Computed values

At the r2SCAN level, a Li2Pt5Si3(010) slab (Cmc2_1, no. 36) shows a γ_surf of 1.18 J m⁻². At the r2SCAN level, a TiMoN2(101) slab (Pmmn, no. 59) shows a γ_surf of 2.46 J m⁻². According to r²SCAN+U+rVV10, a spinel Ag2MoO4(310) slab has a γ_surf of 0.66 J m⁻². According to r2SCAN, the (112) surface of NdAuGa3 (I4mm) has a γ_surf of 0.94 J m⁻². According to r²SCAN+rVV10, a Zn4Te3Se(001) slab (I-42m, no. 121) has a γ_surf of 0.60 J m⁻². At the r2SCAN level, an YVO4(021) slab (Cmcm, no. 63) shows a γ_surf of 0.76 J m⁻². According to r2SCAN, a BaIn(110) slab (Pm-3m, no. 221) has a γ_surf of 0.48 J m⁻². At the PBEsol level, a Hf3Cu4Si2(30-31) slab (P-62m, no. 189) shows a γ_surf of 2.34 J m⁻². According to r2SCAN, a C49 TiSi2(130) slab (Cmcm, no. 63) has a γ_surf of 1.73 J m⁻². At the r²SCAN+rVV10 level, a Nb2Te3(100) slab (C2/m, no. 12) shows a γ_surf of 0.25 J m⁻². At the r2SCAN level, a La5Au2(001) slab (C2/c, no. 15) shows a γ_surf of 0.84 J m⁻². At the r2SCAN level, a CuAl2-type Fe2B(321) slab shows a γ_surf of 2.89 J m⁻². At the r²SCAN+rVV10 level, an orthorhombic SrSnO3(100) slab (Pnma, no. 62) shows a γ_surf of 1.63 J m⁻². At the r²SCAN+U level, the (110) surface of pyrochlore Lu2V2O7 (Fd-3m) shows a γ_surf of 1.28 J m⁻². At the r²SCAN+rVV10 level, a LuB4(211) slab (P4/mbm, no. 127) shows a γ_surf of 2.29 J m⁻². According to r2SCAN, a LiHf2N3(011) slab (Immm, no. 71) has a γ_surf of 1.40 J m⁻². At the r2SCAN level, an YTl2(131) slab (Cmmm, no. 65) shows a γ_surf of 0.72 J m⁻². At the r²SCAN+rVV10 level, a Ta5W3(103) slab (P4/mmm, no. 123) shows a γ_surf of 3.41 J m⁻². According to r²SCAN+rVV10, a Th2Al(110) slab (I4/mcm, no. 140) has a γ_surf of 1.54 J m⁻². According to r2SCAN, a Cu2GaTe3(011) slab (Imm2, no. 44) has a γ_surf of 0.40 J m⁻². According to r2SCAN, a LaAu4Zn6(10-10) slab (P-6m2, no. 187) has a γ_surf of 1.05 J m⁻². At the r²SCAN+rVV10 level, the (10-1) surface plane of uzonite (As4S5) shows a γ_surf of 0.14 J m⁻². At the r2SCAN level, a La7YSc8O24(130) slab (Cm, no. 8) shows a γ_surf of 1.40 J m⁻². According to r2SCAN, a Nb4W5(110) slab (I4/mmm, no. 139) has a γ_surf of 2.97 J m⁻². According to r2SCAN, a Sc5MgGa3(0001) slab (P6_3/mcm, no. 193) has a γ_surf of 1.41 J m⁻². According to r2SCAN, a Rb16Hg7ZnF32(100) slab (Pmmm, no. 47) has a γ_surf of 0.24 J m⁻². According to r2SCAN, the (10-10) surface of GdPdZn (P-62m) has a γ_surf of 1.25 J m⁻². According to r2SCAN, a HfOsAs(110) slab (F-43m, no. 216) has a γ_surf of 1.45 J m⁻². According to r²SCAN+rVV10, a Gd3RuO7(110) slab (Cmcm, no. 63) (remark: may be polar) has a γ_surf of 1.41 J m⁻². According to r2SCAN, a PbMg12Cd3Te16(211) slab (I-43m, no. 217) (remark: may be polar) has a γ_surf of 0.47 J m⁻². At the r²SCAN+rVV10 level, a Hg3InI4(110) slab (Cmcm, no. 63) shows a γ_surf of 0.24 J m⁻². According to r2SCAN, a TbZnGe(11-28) slab (P6_3/mmc, no. 194) has a γ_surf of 1.33 J m⁻².